Computed values

Sr2PdCu (P21/m, #11)
functional: r2SCAN
remark: metallic, and in good metals electrons carry most of the heat
electronic thermal conductivity by Wiedemann Franz at 300 K: 55 W/(m K)
bulk over shear modulus: 1.86
longitudinal sound speed: 3.42 km/s
transverse sound speed: 1.91 km/s
mean sound speed: 2.13 km/s
Debye temperature: 209 K
minimum lattice thermal conductivity: 0.44 W/(m K)